Calculated properties

When an O atom (bonded to 1 In, 1 Ga and 1 Zn at 1.80 to 2.10 Å) (the lower in coupling of 2 such) in amorphous In-Ga-Zn oxide (In:Ga:Zn = 1:1:2) (defect-free, quenched sample 8) is calculated with r²SCAN with semicore states (remark: such values missed their lab check; a learned potential made the glass), the quadrupole coupling C_Q of ¹⁷O is 4.44 MHz.